## Gd2InGe2 (P4/mbm)
DFT (r2SCAN) results
product of resistivity and electron mean free path along the least favourable axis: 23.8 ×10⁻¹⁶ Ω m²

## La4SnSiTe2 (P2/m)
r2SCAN+rVV10 results
product of resistivity and electron mean free path along the least favourable axis: 179 ×10⁻¹⁶ Ω m²